DFT results

Within DFT-HSE06, PbSi₂Ge₃ in P3m1 is found to have a ΔE_f of 0.21 eV/atom. W2IrPt in Pmmm was studied in DFT-HSE06 (remark: doubtful: it includes the strain energy of another functional's geometry), where its ΔE_f equals -0.28 eV/atom. SrAgI₆ in P1̄ was studied in DFT (LDA) (remark: doubtful: it relaxed to a cell whose proportions differ from the given one's by over 8%), where its ΔE_f equals -1.26 eV/atom. Hf₂SnS₂Se₄ in P3m1 was studied in rev-vdW-DF2, where its ΔE_f equals -1.13 eV/atom. VWO₅ in Amm2 was studied in DFT-HSE06, where its ΔE_f equals -2.20 eV/atom. RbYSe2 in R-3m was studied in SevenNet-l3i5 (machine-learned potential), where its ΔE_f equals -1.76 eV/atom. Within DFT-PBEsol, BaTl₂S₄ in Cccm is found to have a ΔE_f of -0.77 eV/atom. Hg₂SnGeAs₄ in I4̄2m was studied in DFT (LDA), where its ΔE_f equals 0.05 eV/atom. Within SevenNet-l3i5 (machine-learned potential), MoCo2Au2 in P-3m1 is found to have a ΔE_f of 0.24 eV/atom. Rb₄SSe in R3̄m was studied in DFT (LDA) (remark: doubtful: it includes the strain energy of another functional's geometry), where its ΔE_f equals -1.10 eV/atom. Within DFT-r2SCAN, Pd₂Te₂IBr₃ in Pm (remark: doubtful: it includes the strain energy of another functional's geometry) is found to have a ΔE_f of -0.49 eV/atom. AgIn₂AsTe₂ in I4̄m2 was studied in PET-MAD-S 1.6 (machine-learned potential), where its ΔE_f equals -0.37 eV/atom. Within RPA@r2SCAN, CaZn₂GaSi in I4mm (remark: doubtful: it includes the strain energy of another functional's geometry) is found to have a ΔE_f of -0.32 eV/atom. Within DFT-r2SCAN, Ca₄SSe₃ in Cmmm is found to have a ΔE_f of -2.36 eV/atom. Within LAK, Hf₂NbTiN₄ in Pmm2 (remark: doubtful: it includes the strain energy of another functional's geometry) is found to have a ΔE_f of -1.64 eV/atom. TaNb₂Mn in Immm was studied in RPA@r2SCAN, where its ΔE_f equals -0.06 eV/atom. Ti₂ZnN in P6₃/mmc was studied in SG4, where its ΔE_f equals -1.11 eV/atom. Within r2SCAN+rVV10, HfGeSe in P4/nmm is found to have a ΔE_f of -1.08 eV/atom. LiCu₆Ge in P6̄m2 was studied in DFT-r2SCAN, where its ΔE_f equals -0.01 eV/atom. Within optB88-vdW, In₄P₂NSb in P3m1 is found to have a ΔE_f of 0.05 eV/atom. ScHf₂N₂ in Immm was studied in rSCAN (remark: doubtful: it includes the strain energy of another functional's geometry), where its ΔE_f equals -1.68 eV/atom. Within DFT-r2SCAN, Nb₂Pt₃ in Immm is found to have a ΔE_f of -0.73 eV/atom. Within DFT-HSE06, TaW2N3 in R32 (remark: doubtful: it includes the strain energy of another functional's geometry) is found to have a ΔE_f of -0.44 eV/atom. Ge₂InSbSe₅ in R3m was studied in r2SCAN+rVV10, where its ΔE_f equals -0.32 eV/atom. Within DFT-r2SCAN, NaGeSb in P3m1 is found to have a ΔE_f of -0.24 eV/atom. Hf₂SSe₃ in P3̄m1 was studied in r2SCAN+rVV10, where its ΔE_f equals -1.63 eV/atom. BSi₂As in I4̄2d was studied in LAK (remark: doubtful: it includes the strain energy of another functional's geometry), where its ΔE_f equals -0.05 eV/atom. Within MACE-MPA-0+D3(BJ) (machine-learned potential), HfSe₂I₂ in C2/m is found to have a ΔE_f of -1.07 eV/atom. Sc₄AsSe₃ in Cmmm was studied in PET-OMat-S (machine-learned potential), where its ΔE_f equals -1.57 eV/atom. Within DFT-PBEsol, SrLaPt2P2 in P-3m1 is found to have a ΔE_f of -1.28 eV/atom. Sc6SbAs3Se2 in C2 was studied in DFT-HSE06, where its ΔE_f equals -1.62 eV/atom. In₂Se₅ in I4/m was studied in MS2 (remark: doubtful: it includes the strain energy of another functional's geometry), where its ΔE_f equals -0.36 eV/atom.